Calculated properties

Hf2TiPt3Zn3 (space group Cmcm) by GGA-PBEsol -> K_0 174 GPa
InMoO3 (space group R3c) by r²SCAN+U -> K_0 187 GPa
Pb3MgS4 (space group I-43m) by r²SCAN -> K_0 59 GPa
Re7Os2Pt (space group Amm2) by r²SCAN -> K_0 392 GPa